First-principles data

| Formula | Space group | System | Method | Remark | Result |
|---|---|---|---|---|---|
| Ru/o-Hf0.5Zr0.5O2/Ru stack in short circuit ((111)-oriented Pca2_1 film, (0001)-oriented metal) | - | 6 cation planes thick, ordered alloy, hcp Ru strained to fit the film, abrupt single-domain model, polarization counted from cubic fluorite, with Al in place of the metal of the electrode's first plane at its top interface | TASK on r2SCAN+rVV10 geometries | not checked against measurements | difference between the polarities in the two interfaces' mean electron barrier (polarized up minus down) -0.05 eV |
| polar orthorhombic (Pca21) Hf0.5Zr0.5O2 with Sn on 6.25% of the cation sites | - | (111) film at 0% biaxial strain, one quasi-random Hf15Zr15Sn2O64 cell, lowest unconstrained path found for polarization reversal in 32 formula units | GGA-PBEsol | not checked against measurements | switching barrier 52.9 meV per formula unit |
| 4H-SiC | P63mc | C on Si's site next to interstitial C, 4H polytype, charge +1, spin 1/2, on the quasi-cubic site of Si, about Cs symmetry, nucleus: C with 3 C at 1.40 to 1.47 Å, part of the defect, 1.4 Å from the atom with the most spin | HSE | - | principal ¹³C hyperfine value (smallest in size) -20.2 MHz; principal ¹³C hyperfine value (middle in size) -21.2 MHz; principal ¹³C hyperfine value (largest in size) -25.0 MHz; core-polarization part of the isotropic ¹³C hyperfine coupling 2.39 MHz |
| reaction Ni(EtCp)2* → Ni(EtCp)* + (EtCp)* on Ni/Si-terminated NiSi(010) (axes b < a < c) | - | - | harmonic transition-state theory on r2SCAN+rVV10//rev-vdW-DF2 | the same calculation in rev-vdW-DF2 missed its lab check on barriers; DFT didn't follow the whole path | log10 of the forward rate constant in s⁻¹ (200 °C) -1.0; log10 of the forward rate constant in s⁻¹ (300 °C) 1.4; log10 of the forward rate constant in s⁻¹ (400 °C) 3.1; log10 of the backward rate constant in s⁻¹ (300 °C, per site at unit coverages) -22.5; log10 of the reaction probability per collision from the gas (300 °C) 0.0 |
| amorphous HfO2 (6.7 F nm⁻²) | - | ligand transfer F* + Al(CH3)3 → CH3* + AlF(CH3)2, which hands CH3 to a top Hf atom (originally bonded to 5 F and 1 O), 1.19 nm² cell | HSE06-D3(BJ)//r2SCAN+rVV10 | r2SCAN+rVV10 missed its lab check on barriers; a higher saddle may lie on the way; a lower path may exist; a more strongly bound state lies off this path; one patch of a glass that a learned potential made; the surface is metastable, as it has a lower form | overall barrier (largest rise from any state to a later one, desorption included) 1.68 eV |
| HfZrO4 | Pc | N on O's site next to Y on Hf's site, an ordered alloy, in its lowest form at each charge | r²SCAN | the supercell may bias an open shell's anisotropy; not checked against measurements | slope of the formation energy with tensile biaxial strain in the (001) plane (charge +3, Fermi level at the valence band top) -272 meV/%; slope of the formation energy with tensile strain under uniaxial stress along [100] (charge +3, Fermi level at the valence band top) -129 meV/% |
| amorphous indium gallium oxide with an atomic In:Ga ratio of 3:1 | - | O atom (bonded to 3 In and 1 Ga; 3.73 Å from the defect) at an O vacancy with one H 3.2 Å away (charge -1; as H on metal; the missing O was bonded to 4 In; the metals nearest to the vacant site are In at 1.8 Å, In at 1.8 Å, In at 2.4 Å, In at 3.8 Å and In at 3.8 Å) | LAK on r2SCAN geometries | such values missed their lab check; a learned potential made the glass; metals trap two of the electrons, and in HSE06 such forms are almost never as stable as charge +1 | quadrupole coupling C_Q of ¹⁷O 3.56 MHz |
| the aqueous cleavage of the B-O bond of BF2-OSi(OH)3 (a cluster model of borosilicate glass) by HO2⁻ (keeping its O-O bond) | - | 3 further explicit waters, etchant at 1 mol/L, associative path | ωB97M-V/SMD//B3LYP-D4 | this method missed its lab check; in ωB97M-V/SMD it lies below a neighboring minimum, so is no barrier from that side | Gibbs energy of the second transition state relative to the separated reactants (H transfer, 25 °C) -47.2 kJ/mol |
| Si(111)(2×2) surface reconstructed with adatoms and rest atoms, no adsorbates | - | etch step COF2(g) → COF (on 1 Si) + F (on 1 Si) (COF2 breaking its C-F bond), 1.54 nm² cell | HSE06-D3(BJ)//r2SCAN+rVV10 | not checked against measurements; a barrierless path may exist; a higher saddle may lie on the way; other bonds change too; the path starts from an adduct; the saddle covers only a later part of the step; the saddle covers only part of the step | reverse barrier 3.04 eV |
| polar Pca2₁ Hf0.5Zr0.5O2 with cation-site fractions of 6.25% Ba and 12.5% Ta | - | stress-free, one quasi-random Hf13Zr13Ta4Ba2O64 cell, uniform polarization reversal with oxygen crossing the cation planes, through Pbcm | DFT-LDA | not checked against measurements | switching barrier 87.8 meV per formula unit; energy of the reversed state relative to the start, with the dopants left in place 2.5 meV per formula unit; spontaneous polarization (half the charge switched along c) 62.8 μC/cm² |
| TiN(111) with a full monolayer of NH in the next-layer N positions | - | reaction N-H* + TiF4 → N-TiF3* + HF (first ligand exchange), 0.93 nm² cell | r2SCAN+rVV10 | the saddle covers only a later part of the step | H-F distance at the transition state (a bond that the reaction forms) 0.97 Å; Ti-N distance at the transition state (a bond that the reaction forms) 1.83 Å; N-H distance at the transition state (a bond that the reaction breaks) 1.67 Å; Ti-F distance at the transition state (a bond that the reaction breaks) 2.68 Å; lower bound on the transition state's imaginary frequency 93 cm-1 |
| amorphous In-Ga-Zn-O (In:Ga:Zn = 2:3:1) | - | O atom (bonded to 1 Ga and 2 Zn at 1.83 to 1.98 Å), defect-free, quenched sample 8 | r2SCAN with semicore states | such values missed their lab check; a learned potential made the glass | quadrupole coupling C_Q of ¹⁷O 3.66 MHz |
| V_O in a-In-Ga-Zn-O (In:Ga:Zn = 1:2:1) | - | 171-atom sample no. 3 | HSE06 (relaxed in HSE06) + transition-state theory with r2SCAN prefactors | a learned potential made the glass; not checked against measurements; corrected for the glass's own relaxation | log10 of the diffusivity's Arrhenius prefactor in cm²/s (charge +2, 100 to 400 °C) -2.5 |
| dissociation of adsorbed MoOF4 into adsorbed MoOF3 and F on Si-precovered Mo(110) (10.7 Si atoms per nm²) | - | 1.12 nm² cell | rev-vdW-DF2 | this method missed its lab check on clean surfaces' barriers | activation barrier from the adsorbed reactant 0.06 eV; energy of the transition state relative to the gas-phase reactant -0.76 eV |
| amorphous Ru50Ti50 | - | melt-quenched | GGA-PBEsol | a learned potential made the glass | density of states at the Fermi level 0.82 states/(eV atom) |
| reaction Ni(tmeda)Cl2* → Ni(CH3N(CH2)CH2CH2N(CH3)CH3)Cl2* + H* on Al/Ni-terminated NiAl(110) precovered with 5.5 C2H5 per nm² | - | 1.64 nm² cell, tmeda: tetramethylethylenediamine | harmonic transition-state theory on r2SCAN+rVV10//rev-vdW-DF2 | the same calculation in rev-vdW-DF2 missed its lab check on clean surfaces' barriers; the layer has a lower arrangement that the search missed; the search may have missed a lower arrangement of the layer; the barrier may be too low, as DFT didn't follow the whole path; may be too fast, as any rise to the separated fragments isn't counted; may be bound too weakly, as this method favours another spin | log10 of the forward rate constant in s⁻¹ (200 °C) -4.8; log10 of the forward rate constant in s⁻¹ (300 °C) -1.7; log10 of the forward rate constant in s⁻¹ (400 °C) 0.5; log10 of the reaction probability per collision from the gas (300 °C, if the layer doesn't block it) -13.0 |
| amorphous indium gallium oxide with an atomic In:Ga ratio of 1:2 | - | Ga atom (neighbours O at 1.84, 1.85 and 1.85 Å; nearest metal Ga at 3.14 Å; 1.63 Å from the defect) with the most spin in its sphere at an O vacancy (charge +1; the missing O was bonded to 1 In and 2 Ga; nearest metals Ga at 1.6 Å, In at 1.8 Å, Ga at 2.6 Å, Ga at 3.3 Å and In at 3.4 Å) | r²SCAN | a learned potential made the glass; this form is never the stable one in HSE06 | net s spin on the atom (in its PAW sphere) 0.076 electrons; net p spin on the atom (in its PAW sphere) 0.099 electrons; net d spin on the atom (in its PAW sphere) 0.008 electrons |
| ZrSiO4 | I41/amd | nearest-neighbor F_O–P_Si pair, charge 0, atom: F with 2 Zr at 2.08 to 2.22 Å and 2 O at 2.41 to 2.47 Å, part of the defect | r²SCAN | - | Bader charge of F (ground state) -0.76 e |
| CoSi2 | Fm-3m | one added atom of antimony, having taken the site of one Si, which it pushed off | RPBE + defect scattering theory | not checked against measurements; less reliable, as a host atom has left its site; probably only metastable against splitting into two defects | residual resistivity in the dilute limit 16.0 μΩ cm per at.% |
| clean cubic TaN(100) in a distorted geometry | - | N atom (bonded to 2 C and Hf, and to Ta of the surface; N-C 1.47 Å, N-Hf 2.29 Å, N-surface Ta 2.30 Å; one of 2 alike) of intact adsorbed Hf(NMe2)4, coverage 0.65 per nm² | RPBE ΔSCF on r2SCAN+rVV10 geometries | not checked against measurements; the thin slab distorts; the surface is metastable, as it has a lower form; the slab is probably too thin, so it may be 0.4 eV off; the hole is probably overscreened in this small cell | core-level N 1s binding-energy shift (relative to N bonded to 2 C and Hf in gaseous Hf(NMe2)4, after adding the adsorbate-free surface's work function) -0.52 eV |
| reaction Rh(C2H4)2(acac)* → Rh(CH3C(O)CHC(CH2)O)(C2H4)2* + H* on Rh(211) precovered with 11.2 H per nm² | - | 1.78 nm² cell, acac: acetylacetonate | rev-vdW-DF2 | this method missed its lab check on clean surfaces' barriers; any barrier to entering the layer is left out | energy of the transition state relative to the gas-phase reactant -1.60 eV |
| amorphous SiO2 slab bearing 4.1 OH per square nanometer of surface | - | band of the C-C stretch of CH3 bonded to C (mixed with the rock of CH3 bonded to C; the higher in wavenumber of 2 such; 2 modes per cell) at the reacting site after the step O-H* + SiMe3(NEt2) → O-SiMe2(NEt2)* + CH4, 1.5 nm² cell | rev-vdW-DF2 | such values missed their lab check in r2SCAN+rVV10; one small patch, and a learned potential made the glass; the product may have lower forms | harmonic wavenumber (intensity-weighted mean) 1013 cm-1 |
| cuprite (Cu2O) | - | nearest-neighbor Cl_O–N_O pair, charge 0, Cs symmetry, local vibrational mode: the highest of 2 found about its light atoms | PBEsol at r2SCAN's lattice | its lab check passed, but had no case like this; the structure may be metastable in r2SCAN | harmonic wavenumber 702 cm-1 |
| β-Si3N4(0001) surface with 6.0 NH2/nm² and 6.0 NH/nm² | - | reaction N-H* + TiCp(NMe2)3 → N-Ti(C5H5)(NMe2)2* + HNMe2 (first ligand exchange), 1.50 nm² cell | r2SCAN+rVV10 | this method missed its lab check on barriers | activation barrier (from the adsorbed state) 1.52 eV; transition-state energy (relative to the separated reactants) 0.69 eV; reverse barrier (from the adsorbed products) 0.06 eV |